DFT results

* amorphous In-Ga-Zn-O (In:Ga:Zn = 3:1:1), Ga atom (bonded to 4 O; to 5 O without the defect; 2.96 Å from the defect) at interstitial H (charge +1; as a hydroxyl; nearest metals Ga at 2.4 Å, Zn at 2.7 Å, Zn at 2.8 Å, Zn at 2.9 Å and Ga at 3.0 Å): r2SCAN (remark: such values missed their lab check; a learned potential made the glass) quadrupole coupling C_Q of ⁷¹Ga 25.1 MHz, field-gradient asymmetry η 0.69
* gaseous ScEtCl2, name: dichloro(ethyl)scandium: ωB97M-V without VV10//ωB97X-D3(BJ) (remark: not checked against measurements) mean static electronic polarizability 12.9 Å³
* clean NiAl(110) surface, reaction Mo(CO)6 → Mo(CO)5* + CO*, cell footprint 0.92 nm²: r2SCAN+rVV10 (remark: this method missed its lab check on barriers) activation barrier (from the adsorbed state) 0.02 eV, transition-state energy (relative to the separated reactants) -0.89 eV
* gas-phase reaction Ge(allyl)2 → Ge(allyl) + allyl: PBE0-D3(BJ) (remark: not checked against measurements) bond dissociation enthalpy at 298 K 191.8 kJ/mol, reaction entropy at 298 K and 1 bar 175 J/(mol K)
* cubic Au (Fm3̄m, No. 225), decohesion at a (111) layer of tin atoms substituting for gold, Sn in the uncleaved crystal, Sn areal density 3.39 nm⁻², i.e. 1 per 4 primitive 2D cells, uncharged cell, interlayer spacing 2.38 Å at the cut: r2SCAN Bader charge of Sn 0.88 e, shortest Sn-Au distance 2.917 Å, expansion normal to the sheet 0.16 Å
* InGaZnO₄ (amorphous, low density, 4.75 g/cm³), O atom (bonded to 1 In, 1 Ga and 2 Zn at 1.97 to 2.23 Å), quenched sample no. 5, free of defects: LAK on r2SCAN geometries (remark: such values missed their lab check; a learned potential made the glass) quadrupole coupling C_Q of ¹⁷O -1.93 MHz
* bare TiN(100), reaction Ru(tmm)(CO)3 → Ru(tmm)(CO)2* + CO* (Ru(tmm)(CO)3 = tricarbonyl(trimethylenemethane)ruthenium) at a full inhibitor layer of butylamine (bound by BuNH2 → C4H10N* + ½ H2; 5.6 per nm²), 1.78 nm² cell: optB88-vdW//r2SCAN+rVV10 (remark: not checked against measurements; from a constrained structure, not a true saddle; its electronic state is in doubt) activation barrier (from the adsorbed state) 4.08 eV
* unsaturated As bond with As, Ga and In back-bonds, one each, near the interface of Al₂O₃ on As-terminated In₀.₅Ga₀.₅As(001), 1.4 Å into the In0.5Ga0.5As from interface 2, the lower As-terminated (001) face of In0.5Ga0.5As against Al2O3, total charge +1, reaction: As-H → bare As + H in a nearby bond: r2SCAN (remark: one path at one site in one model; the bonds that change differ from those named; the reactants have a lower arrangement; only H's modes are counted; not checked against measurements) zero-point correction to the forward barrier (with hydrogen) -0.078 eV, zero-point correction to the forward barrier (with deuterium) -0.056 eV, zero-point correction to the reverse barrier (with hydrogen) -0.080 eV, zero-point correction to the reverse barrier (with deuterium) -0.056 eV, zero-point correction to the reaction energy (with hydrogen) 0.001 eV, zero-point correction to the reaction energy (with deuterium) 0.001 eV
* the reaction Rh(acac)2* + H* → Rh(acac)* + Hacac* on Si-terminated MnP-type RhSi(011) (axes b < a < c), Hacac: acetylacetone (enol), acac: acetylacetonate: harmonic transition-state theory on optB88-vdW//rev-vdW-DF2 (remark: the same calculation in rev-vdW-DF2 missed its lab check on barriers) log10 of the forward rate constant in s⁻¹ (200 °C, per site at unit coverages) -0.8, log10 of the forward rate constant in s⁻¹ (300 °C, per site at unit coverages) 1.6, log10 of the forward rate constant in s⁻¹ (400 °C, per site at unit coverages) 3.3, log10 of the backward rate constant in s⁻¹ (300 °C, per site at unit coverages) 2.4
* amorphous Si₃N₄ with 4.3 NH₂ and 4.3 NH per 100 Å² of surface, reaction [C2H3O2]* + Mo(PhEt)2 → [C2H3O2]Mo(PhEt)* + PhEt (Mo(PhEt)2 = bis(ethylbenzene)molybdenum) at a full inhibitor layer of acetic acid (bound by AcOH + NH2* → C2H3O2* + NH3; 4.3 per nm²), less one molecule per cell,, lateral cell area 1.16 nm², under 10 Pa of gas: transition-state theory on rev-vdW-DF2//r2SCAN+rVV10 (remark: not checked against measurements; from a constrained structure, not a true saddle; its edge-sharing tetrahedra may be unusually reactive; one patch of a glass that a learned potential made; the constraint may raise the top; the slab has a lower form; with estimated vibrations) Arrhenius activation energy of the reaction from the adsorbed state (250 °C) 1.93 eV, log10 of the rate constant of the reaction from the adsorbed state in s⁻¹ (250 °C) -7.1, log10 of the reaction probability per collision (250 °C) -17.9
* rutile-type TiO₂ with 1 substitutional Al on the Ti sublattice and 1 interstitial H per 16-formula-unit cell, lowest in energy of the configurations sampled, zero-stress P1 structure, undistorted rutile axes a ≤ b, monodomain at 0 K with strain held fixed: r2SCAN+rVV10 with PBEsol's Born charges and ε∞ (remark: this method missed its lab check; the rutile cell can't hold a distortion that may lower it; the cell is polar, so this may be a frozen ferroelectric's response; undoped rutile TiO2 comes out much too soft) permittivity between fields of ±1 MV/cm (along c) 193, polarization induced by 1 MV/cm (along c, in the stiffer sense) 16.58 μC/cm², energy density stored at 1 MV/cm (along c, in the stiffer sense) 7.57 J/cm³, polarization induced by 1 MV/cm (along c, in the softer sense) 17.36 μC/cm², energy density stored at 1 MV/cm (along c, in the softer sense) 7.99 J/cm³
* the reaction CNH* → CN* + H* on Si-terminated C54-TiSi2(111): RPBE//rev-vdW-DF2 (remark: not checked against measurements; the surface itself rearranges) reaction energy (each species adsorbed separately) 0.03 eV